Computed values

* FePd6Ir in P4/mmm: DFT-PBEsol (remark: doubtful) density of states within about 0.2 eV of the Fermi level 1.282 states/eV per atom, spin polarisation near the Fermi level -4.52 %, largest spin moment on one atom 3.307 μB
* palladium copper germanide Pd4Cu3Ge in I4/mmm, tetragonal, (001) in-plane biaxial strain of +1.2%: DFT-PBEsol density of states within about 0.2 eV of the Fermi level 0.324 states/eV per atom, energy relative to the unstrained cell 2.087 meV/atom, mean in-plane stress, positive in tension 2.224 GPa
* titanium telluride TiTe3 in P4/mmm, tetragonal, cell parameters taken from SnTe3: DFT (LDA) density of states within about 0.2 eV of the Fermi level 1.307 states/eV per atom, spin polarisation near the Fermi level 73.48 %, largest spin moment on one atom 1.333 μB
* Ni-Ag-Cu-In compound Ni3AgCuIn3 in Pmm2, orthorhombic: TM density of states within about 0.2 eV of the Fermi level 0.566 states/eV per atom